DFT results

We ran DFT (PBEsol) on TiBrCl [P4/nmm] and found that its computed band gap Eg is 0.67 eV. We ran r2SCAN meta-GGA on MgSe2Zn [R3m, No. 160] and found that its direction-averaged hole mass mh (harmonic mean) is 0.379 m₀. We ran HSE06 hybrid DFT on antimony-site zinc (ZnSb) in a sheet of BiSbSeTe2 (x_Zn = 25%) and found that its computed maximum gap around the Fermi energy is 1.104 eV and its computed HOMO-LUMO energy gap ΔEHL is 0.000 eV. We ran DFT (PBE) on Al2CS [R3m, No. 160] and found that its average volume per atom is 15.7 Å^3/atom. When the (110) surface plane of CdTe2Zn [I-42d, No. 122] (thickness t = 8.9 Å) is calculated with DFT (PBEsol), the average distance from each atom to its closest neighbor is 2.645 Å, the film thickness measured between the outermost atomic centers is 7.336 Å and the shortest interatomic distance is 2.580 Å. When a neutral lattice vacancy (VIn) in In [Fm-3m, No. 225] (27-atom simulation cell, with respect to the elemental phases) is calculated with SevenNet-0 (machine-learned potential), the energy of formation is 0.13 eV. Experimentally, In (I4/mmm) has a vacancy formation energy of 0.54 eV (positron annihilation angular correlation). We ran r2SCAN meta-GGA on Si3Ti3V2 [P6_3/mcm, No. 193] (remark: doubtful: the average over energy may be far from the value at the Fermi level itself, and can even change the other way) and found that its density of states within about 0.4 eV of the Fermi energy is 0.621 states/eV per atom. We ran revPBE on a neutral interstitial hydrogen atom (H_i) in AgCr2InO8 [I-4, No. 82] (24-atom supercell) (remark: doubtful: the moment doesn't fit the electron count, so bands are partly filled on this k-mesh) and found that its computed maximum gap around the Fermi energy is 0.256 eV and its computed HOMO-LUMO energy gap ΔEHL is 0.000 eV.